{"formula": "InCl2(NSi2H6)⁻(g) → InCl(NSi2H6)(g) + Cl⁻(g)", "xc": "ωB97M-V//ωB97X-D3(BJ)", "remark": "not checked against measurements", "dissociation energy at 0 K [eV]": 2.52}
{"formula": "rutile-type TiO2 with 1 Ce substituted for Ti per 8 formula units", "case": "stress-free, space group Cm, the ideal rutile cell's axes a ≤ b", "xc": "r2SCAN+rVV10", "remark": "not checked against measurements; functionals disagree on how polar it is; its symmetry isn't settled; undoped rutile TiO2 comes out much too soft; includes local shifts around the defects", "average Ti polar off-centering along a [Å]": 0.026, "average polar displacement of Ti along b [Å]": 0.026, "mean polar displacement Δ_Ti along c [Å]": 0.011}
{"formula": "H2O on a (2×1)-O overlayer at threefold hollows on W(110), θ_O = 1/2 ML", "case": "molecular adsorption, coverage 0.88 nm⁻²", "xc": "rev-vdW-DF2", "remark": "not checked against measurements", "Ead (negative values indicate attraction to the surface) [eV]": -0.63}
{"formula": "gaseous CHF=CH", "case": "name: 2-fluorovinyl radical", "xc": "B2GP-PLYP-D3(BJ)//ωB97X-D3(BJ)", "AEA [eV]": 1.51}
{"formula": "the gas-phase dissociative electron attachment e⁻ + Si(nPr)(OMe)3 → Si(OMe)3⁻ + nPr", "xc": "PBE0-D3(BJ)//ωB97X-D3(BJ)", "remark": "not checked against measurements", "thermodynamic threshold (T = 0 K) [eV]": 2.51}
{"formula": "gaseous TaO(OH)", "case": "name: hydroxooxotantalum", "xc": "ωB97M-V//ωB97X-D3(BJ)", "Ta 5d weight in the excess-electron MO of the relaxed anion [%]": 75, "Ta 6s weight in the excess-electron MO of the relaxed anion [%]": 11, "O 2p weight in the excess-electron MO of the relaxed anion [%]": 5, "fraction of the relaxed anion's excess-electron orbital outside the occupied free-atom shells [%]": 8, "root-mean-square radius of the excess electron's orbital at the optimized anion geometry [Å]": 1.5}
{"formula": "near-interfacial V_O in an amorphous HfO2/In2O3 bilayer, both layers amorphous", "case": "0.0 Å into the amorphous HfO2 from interface 1, total charge +2, reaction: H in the O vacancy + H on a nearby anion → the vacancy + H2", "xc": "HSE06", "remark": "one path at one site in one model; not checked against measurements", "energy of the transition state relative to the final state [eV]": 0.18}
{"formula": "lone Re atom on free-standing graphene with a triangular tetravacancy (central C and its three neighbours missing) singly H-terminated at its 6 rim sites", "xc": "r2SCAN+rVV10", "remark": "this method missed its lab check", "ΔETS for passing through the sheet (ref. bulk Re) [eV]": 6.52, "energy change from an adatom on the pristine sheet to the transition state for crossing the sheet [eV]": -1.28}
{"formula": "[In(C2H3O2)(H2O)5]²⁺ + C2H3O2⁻ = [In(C2H3O2)2(H2O)4]⁺ + H2O (aqueous)", "case": "ligand, in any protonation state: acetate", "xc": "PBE0-D3(BJ)/SMD//B3LYP-D4 with 12 explicit outer waters", "remark": "the same calculation in ωB97M-V/SMD missed its lab check; the method's mean absolute error on like measurements is 2.2 log units", "log10 of the association constant at 25 °C": 4.9}
{"formula": "isolated system of one neutral potassium atom and one neutral arsenic atom", "case": "lab energies for K on stationary As, classical scattering off the repulsive wall of the lowest electronic state found", "xc": "scalar-relativistic r2SCAN", "remark": "not checked against measurements", "nuclear stopping cross section per target atom at a projectile energy of 152 eV [eV Å²]": 267, "nuclear stopping cross section per target atom at a projectile energy of 457 eV [eV Å²]": 468, "nuclear stopping cross section per target atom at a projectile energy of 1522 eV [eV Å²]": 759, "nuclear stopping cross section per target atom at a projectile energy of 4566 eV [eV Å²]": 1120}
{"formula": "MoO2Cl2/MoSi2(10-11) (hexagonal phase, Si termination)", "xc": "detailed balance with unit sticking on RPBE//rev-vdW-DF2", "remark": "the same calculation in rev-vdW-DF2 missed its lab check on binding energies", "lg(k_des/s⁻¹) at T = 200 °C": 2.3, "lg(k_des/s⁻¹) at T = 300 °C": 5.0, "lg(k_des/s⁻¹) at T = 400 °C": 6.9}
{"formula": "Cu2O(100) with 5.6 bridging OH/nm² (model of native copper oxide)", "case": "reaction MoCp2H2 → MoH(C5H5)2* + H* (MoCp2H2 = bis(cyclopentadienyl)dihydridomolybdenum), cell footprint 1.43 nm²", "xc": "optB88-vdW//r2SCAN+rVV10", "remark": "not checked against measurements", "energy of the adsorbed products relative to the separated reactants, with surface annealing [eV]": -0.92}
{"formula": "polar orthorhombic (Pca21) Hf0.5Zr0.5O2 with Ge on 6.25% of the cation sites", "case": "epitaxial constraint: polar phase (111), biaxial strain +1%, orientation of lowest energy for this phase, 1 SQS, Hf15Zr15Ge2O64", "xc": "HSE06 on r2SCAN+rVV10 geometries", "remark": "not checked against measurements", "total energy relative to the ferroelectric orthorhombic (Pca2_1) film [meV per formula unit]": 0.0}
{"formula": "a rearranged form of amorphous Ta2O5 with OH, after adsorbing 3.1 HF per nm²", "case": "1.27 nm² cell", "xc": "r2SCAN+rVV10", "remark": "one patch of a glass that a learned potential made", "⟨q_Bader⟩, added H, CN_O = 1 [e]": 0.63, "mean bonded H-O interatomic distance, added H attached to 1 O [Å]": 0.973}
{"formula": "amorphous Al2O3 with a surface F coverage of 7.2 nm⁻²", "case": "etch step *AlF + HCl(g) → *AlF-Cl + H (on 1 O) (HCl splitting its H-Cl bond), at a site with one Al that starts bonded to F at 1.78, O at 1.80, O at 1.88, O at 1.88 and O at 1.88 Å, 1.11 nm² cell", "xc": "r2SCAN+rVV10", "remark": "one patch of a glass that a learned potential made; one site of one small amorphous model; the surface is metastable, as it has a lower form; charges from the smooth valence density", "overall Bader (AIM) charge on the atoms of gas-phase origin at the TS geometry [e]": -0.07}
{"formula": "CoAl", "sg": "Pm-3m", "case": "free-standing 1.74 nm diameter [100] nanowire, 60-atom Al30Co30 repeat unit", "xc": "PBEsol", "average relaxation-induced bond strain with respect to the ideal as-cut geometry [%]": -0.3, "greatest width of the nanowire between atomic centres [Å]": 17.0}
{"formula": "bare MgO(100) slab", "case": "etch step Cl2(g) → Cl (on 1 Mg) + Cl (on 1 O) (Cl2 breaking its Cl-Cl bond), computational cell spanning 1.41 nm² in the surface plane", "xc": "transition-state theory on r2SCAN+rVV10", "remark": "not checked against measurements; a lower path may exist", "log base 10 of the number of barrier crossings per second per open site from the gas at 250 °C and 1 Torr": 0.5, "log base 10 of the number of barrier crossings per second per open site from the gas at 600 °C and 1 Torr": 1.4, "decadic logarithm of the barrier-crossing rate constant in s⁻¹ from the adsorbed state at 25 °C": -2.6, "decadic logarithm of the barrier-crossing rate constant in s⁻¹ from the adsorbed state at 250 °C": 3.9, "decadic logarithm of the barrier-crossing rate constant in s⁻¹ from the adsorbed state at 600 °C": 7.3}
{"formula": "tetragonal (P42/nmc) ZrO2 with Ge on 6.25% of the cation sites and uncompensated vacancies on 3.12% of the O sites", "case": "stress-free, one quasi-random Zr30Ge2O62 cell", "xc": "HSE06 on r2SCAN+rVV10 geometries", "remark": "not checked against measurements", "calculated bandgap energy (counting any defect levels) [eV]": 3.78}
{"formula": "Re_Mo–H_ad defect pair in a free-standing trigonal-prismatic (2H) MoSe2 monolayer", "xc": "HSE06", "remark": "the same atoms are lower as another defect; such sites, shapes and spins missed their lab check", "net spin polarization N_↑ − N_↓ in the +2 charge state [μ_B]": 0.0, "Re–Se bond length to the nearest neighbor (q = +2) [Å]": 2.49, "Bader charge of the Re atom in charge state +2 [e]": 0.68, "H–Se bond length to the nearest neighbor (q = +2) [Å]": 1.67, "z(H) − z(outer atomic plane), charge state q = +2 [Å]": 0.16, "Bader charge of the H atom in charge state +2 [e]": -0.06}
{"formula": "Ba-site-substituted BaZrO3 in the perovskite structure (6 Ca per 8 f.u.)", "case": "one special quasirandom structure, stress-free geometry, space group P42mc, pseudocubic a ≤ b ≤ c, mechanically clamped single domain at 0 K", "xc": "LDA", "remark": "the same calculation in r2SCAN+rVV10 missed its lab check; the perovskite cell's tilts and polarity may come from its cation order; a very soft mode makes the permittivity uncertain along one axis; the cell is polar, so this may be a frozen ferroelectric's response", "average static dielectric constant": 66.6, "a-axis static dielectric constant": 32.1, "static κ along the b axis": 83.8, "c-axis static dielectric constant": 83.8}
{"formula": "the reaction O2* → 2 O* on Ru(0001) precovered with 2.0 tmm per nm²", "case": "1.02 nm² cell, tmm: trimethylenemethane", "xc": "harmonic transition-state theory on r2SCAN+rVV10//rev-vdW-DF2", "remark": "the same calculation in rev-vdW-DF2 missed its lab check on clean surfaces' barriers; no saddle, as the path falls straight to the products", "log10 of the reverse reaction rate per site in s⁻¹ at unit coverages and 300 °C": -19.4}
{"formula": "fcc Rh symmetric tilt Σ5 (310)/[001] GB with Cu solute", "case": "solute concentration at the boundary of 1 atom/0.91 nm²", "xc": "PBEsol", "remark": "the same calculation in r2SCAN missed its lab check", "min E_seg vs. substitutional solute in bulk Rh (E_seg < 0: segregation favored) [eV]": -0.21}
{"formula": "an N vacancy near the interface of Si3N4 on the polar faces of Al0.25Ga0.75N", "case": "5.3 Å into the amorphous Si3N4 from interface 2, the N face, (000-1), of Al0.25Ga0.75N against Si3N4, at a site bonded to 3 Si", "xc": "HSE06", "remark": "one site in one model; includes a wider rearrangement of the stack; not converged with the cell's size; this method missed its lab check", "disproportionation energy U_eff for 2 D^q → D^(q+1) + D^(q−1), q = +2 [eV]": -0.37}
{"formula": "the reaction Ru(CH3C(O)CC(CH3)O)(acac)(CO)2* → Ru(acac)(CO)2* + CH3C(O)CC(CH3)O* on Al-terminated RuAl(100)", "case": "acac: acetylacetonate", "xc": "harmonic transition-state theory on r2SCAN+rVV10//rev-vdW-DF2", "remark": "the same calculation in rev-vdW-DF2 missed its lab check on barriers; the barrier may be too low, as DFT didn't follow the whole path", "log10 of the reverse reaction rate per site in s⁻¹ at unit coverages and 300 °C": -2.1}